Computed values

[r²SCAN] Ba3HfO9Sn2 (space group #164), calculated at 300 K: lattice thermal conductivity κL of an individual 100 nm crystallite along the a axis = 5.0 W/m-K, lattice contribution to the thermal conductivity along b within one grain of size 100 nm = 5.0 W/m-K, c-axis κph within one 100 nm crystallite = 4.7 W/m-K